| formula | symmetry | theory | density of states within about 0.2 eV of the Fermi energy [states/eV per atom] |
|---|---|---|---|
| ZrVMo2N4 | P3m1 | optPBE-vdW | 0.490 |